Calculated properties

| compound | functional | result |
|---|---|---|
| a single Bi adatom on bare TaC(100) | r²SCAN+rVV10 | distance to the closest C atom at the transition state for the easiest surface hop 2.77 Å; h_TS of the easiest hop (zero at the clean surface's outermost atom) 2.27 Å; Bader partial charge at the lowest-barrier hop's transition state -0.08 e; absolute Hirshfeld spin moment of the adatom at the saddle point of the easiest hop 0.31 μ_B |
| Ag_1 on clean TiC(100) | r²SCAN+rVV10 | d(ad–C), shortest, most stable site 2.09 Å; height h at the preferred adsorption site, above the top atom of the clean surface 2.11 Å; Bader partial charge at the energetically preferred site 0.18 e; Hirshfeld spin moment (absolute value) of the adsorbed atom at its global-minimum adsorption site 0.00 μ_B |